Calculations on T′-PdLa₂O₄ with r2SCAN meta-GGA yield a compression modulus of 139 GPa. Calculations on SrMnPdAs2 [I-4m2] with r2SCAN meta-GGA yield a compression modulus of 61 GPa. Calculations on tetragonal Ru₅NbTa₄ [P4/mmm] with r2SCAN meta-GGA yield a compression modulus of 252 GPa. Calculations on monoclinic Ti₄PS₅ [C2/m] with r2SCAN meta-GGA yield a compression modulus of 81 GPa. With r²SCAN+rVV10, we obtain for monoclinic Sr₂SiSe₄ [P2₁/m] a compression modulus of 36 GPa. With r2SCAN meta-GGA, we obtain for orthorhombic Mg₅Ca₆Sr [Cmmm] a compression modulus of 23 GPa. With r²SCAN+rVV10, we obtain for monoclinic Cu₂Ba₃As₄ [C2/m] a compression modulus of 52 GPa. With r2SCAN meta-GGA, we obtain for orthorhombic Rh₃Te₂ [Cmcm] a compression modulus of 162 GPa. With r2SCAN meta-GGA, we obtain for rhombohedral Rh₃Mg₂Sb₂ [R3m] a compression modulus of 133 GPa. Calculations on YbAl2 [Fd-3m] with r2SCAN meta-GGA yield a compression modulus of 71 GPa. Experimentally, it has a bulk modulus of 46.7 GPa (290 K). With r2SCAN meta-GGA, we obtain for trigonal SrMg₂P₂O₈ [P3̄] a compression modulus of 81 GPa. Calculations on tetragonal Pt₃YP [P4mm] with r2SCAN meta-GGA yield a compression modulus of 184 GPa. Calculations on orthorhombic Co₅Si [Pmmn] with r2SCAN meta-GGA yield a compression modulus of 192 GPa. Calculations on monoclinic Mo₃Cs₂O₁₀ [C2/c] with r2SCAN meta-GGA yield a compression modulus of 21 GPa. Calculations on Sc4RhAg3 [P4/mmm] with r2SCAN meta-GGA yield a compression modulus of 100 GPa. Calculations on monoclinic Pt₂GeBi₃ [Pm] with r²SCAN+rVV10 yield a compression modulus of 100 GPa.